DFT results

Formula & Space group & Case & Functional & Remark & Result \\
\hline
GaAl3N4 & P-4m2, No. 115 & point defect Zn_{Al} (site 2 of 2), substitution level 1/24 & DFT-r2SCAN & - & total magnetization of the cell 1 μB; maximum atom-resolved spin moment 0.146 μB \\
Zr2TiGeO8 & Cmm2, No. 35 & point defect N_{O} (site 1 of 4), substitution level 1/16 & WC & - & total magnetization of the cell 1 μB; maximum atom-resolved spin moment 0.711 μB \\
Co3AuN & Pm-3m & neutral Au vacancy, 35-atom cell & HISS & - & total magnetization of the cell 38.67 μB; maximum atom-resolved spin moment 1.904 μB \\
InGa7TeSe7 & P3m1, No. 156 & point defect Cl_{Se} (site 3 of 7), substitution level 1/21 & rVV10 & doubtful & total magnetization of the cell 0.272 μB; maximum atom-resolved spin moment 0.017 μB \\
MnBi2GeS6 & R3 & Mg substituting for Bi (site 1 of 2), 1 in 6 & BEEF-vdW & not the ground state; doubtful: the moment doesn't fit the electron count, so bands are partly filled on this k-mesh & total magnetization of the cell 10.24 μB; maximum atom-resolved spin moment 3.908 μB \\
SrAgCrSe3 & P21/m & Cu substituting for Ag, 1 in 4 & DFT-r2SCAN & - & total magnetization of the cell 12 μB; maximum atom-resolved spin moment 3.096 μB \\
Rb2CdPb & Cmcm, No. 63 & neutral point defect V_{Pb}, 32-atom simulation cell & DFT-PBEsol & doubtful: the moment doesn't fit the electron count, so bands are partly filled on this k-mesh & total magnetization of the cell 0.500 μB; maximum atom-resolved spin moment 0.023 μB \\
CsTaI6 & C2/c & neutral I vacancy (site 1 of 3), 32-atom cell & r2SCAN+D3(BJ) & - & total magnetization of the cell 0.997 μB; maximum atom-resolved spin moment 0.658 μB \\
Cd2OS & Pnma & Cu substituting for Cd (4-fold site), 1 in 16 & DFT-PBEsol & doubtful & total magnetization of the cell 0.380 μB; maximum atom-resolved spin moment 0.197 μB \\
BaAgF5 & P-1, No. 2 & neutral point defect V_{F} (site 3 of 5), 28-atom simulation cell & DFT (LDA) & - & total magnetization of the cell 1 μB \\
strontium zirconium trioxide & C2/m, No. 12 & neutral point defect Zr_{i}, 40-atom simulation cell & MS-B86bl & doubtful: the moment doesn't fit the electron count, so bands are partly filled on this k-mesh & total magnetization of the cell 1.334 μB; maximum atom-resolved spin moment 0.472 μB \\
zinc metasilicate & Ibam, No. 72 & Zn-site vanadium, substitution level 1/8 & DFT-PBEsol & doubtful: the moment doesn't fit the electron count, so bands are partly filled on this k-mesh & total magnetization of the cell 2.889 μB; maximum atom-resolved spin moment 2.107 μB \\
Cd2Zn2SSe3 & Amm2 & neutral Zn vacancy (next to 4 Se), 32-atom cell & DFT-r2SCAN & doubtful: the moment doesn't fit the electron count, so bands are partly filled on this k-mesh & total magnetization of the cell 1.161 μB; maximum atom-resolved spin moment 0.199 μB \\
WMo3 & Fm-3m, No. 225 & point defect Fe_{Mo} (next to 4 Mo and 4 W), 4.17% Fe doping & DFT-PBEsol & doubtful: the moment doesn't fit the electron count, so bands are partly filled on this k-mesh & total magnetization of the cell 3.029 μB; maximum atom-resolved spin moment 2.248 μB \\
LiLa2MoO6 & P21/c, No. 14 & neutral point defect V_{Li}, 40-atom simulation cell & DFT-r2SCAN & - & total magnetization of the cell 3 μB; maximum atom-resolved spin moment 0.522 μB \\
Na2TiTeO6 & R3, No. 146 & point defect N_{O} (site 2 of 2), substitution level 1/18 & r2SCAN+D3(BJ) & - & total magnetization of the cell 1 μB; maximum atom-resolved spin moment 0.718 μB \\
ScGaO3 & R3, No. 146 & neutral point defect Ga_{i}, 40-atom simulation cell & TASK & - & total magnetization of the cell 0.998 μB; maximum atom-resolved spin moment 0.349 μB \\
CsScMnBr6 & P312, No. 149 & point defect Cl_{Br}, 5.56% Cl doping & DFT (LDA) & - & total magnetization of the cell 15 μB; maximum atom-resolved spin moment 4.771 μB \\
Y2VPO8 & I-4m2 & N substituting for O (next to 1 P), 1 in 24 & DFT-r2SCAN & - & total magnetization of the cell 1 μB; maximum atom-resolved spin moment 0.565 μB \\
RbScF2Cl2 & P4/mmm & neutral Cl vacancy, 24-atom cell & DFT-PBEsol & - & total magnetization of the cell 1 μB; maximum atom-resolved spin moment 0.198 μB \\
Sc6AlN7 & R-3m, No. 166 & point defect Ge_{N} (site 1 of 4), 4.76% Ge doping & DFT-PBEsol & doubtful & total magnetization of the cell 0.199 μB; maximum atom-resolved spin moment 0.051 μB \\
orthorhombic bismuth chromite & - & point defect Si_{Bi}, substitution level 1/8 & DFT-PBEsol & not the ground state & total magnetization of the cell 23 μB; maximum atom-resolved spin moment 2.443 μB \\
sillimanite (Al2SiO5) & - & point defect Zn_{Si}, substitution level 1/4 & r2SCAN+D3(BJ)-ATM & - & total magnetization of the cell 2 μB; maximum atom-resolved spin moment 0.740 μB \\
Ba2RuInO6 & Fm-3m, No. 225 & point defect Cd_{In}, substitution level 1/4 & r2SCAN+rVV10 & not the ground state & total magnetization of the cell 11 μB; maximum atom-resolved spin moment 1.752 μB \\
Ba3Hf2VO9 & P-3m1, No. 164 & neutral vanadium-on-Hf antisite defect, 30-atom simulation cell & DFT-r2SCAN & - & total magnetization of the cell 3 μB \\
Mg3ZnO4 & C2/m, No. 12 & neutral point defect V_{Zn}, 32-atom simulation cell & DFT-PBEsol & - & total magnetization of the cell 2 μB; maximum atom-resolved spin moment 0.207 μB \\
KCr5Se8 & C2/m, No. 12 & neutral point defect V_{Se} (site 3 of 4), 28-atom simulation cell & TASK & - & total magnetization of the cell 32 μB; maximum atom-resolved spin moment 3.751 μB \\
gadolinium orthotantalate & P2/c, No. 13 & point defect Cd_{Gd}, substitution level 1/4 & DFT-r2SCAN & - & total magnetization of the cell 22 μB; maximum atom-resolved spin moment 6.926 μB \\
MnNiZn6 & P4/mmm, No. 123 & point defect Cu_{Ni}, substitution level 1/4 & DFT-r2SCAN & doubtful & total magnetization of the cell 13.49 μB \\
Ca6VO8 & Fm-3m & Na substituting for Ca, 1 in 12 & DFT-HSE06 & - & total magnetization of the cell 1 μB; maximum atom-resolved spin moment 0.479 μB \\
Fe3SnC & Pm-3m, No. 221 & point defect In_{Sn}, substitution level 1/8 & DFT-r2SCAN & doubtful & total magnetization of the cell 46.74 μB \\
MgCdHgTe3 & P-4m2, No. 115 & point defect Mn_{Cd}, substitution level 1/4 & DFT-r2SCAN & - & total magnetization of the cell 5 μB; maximum atom-resolved spin moment 4.383 μB \\